r2SCAN+rVV10 predicts that tetragonal P42/nmc HfO2 with Ti substituting 6.25% of the cations (zero external stress, random alloy modelled by one Hf30Ti2O64 SQS) has a volume per cation site of 33.00 Å³.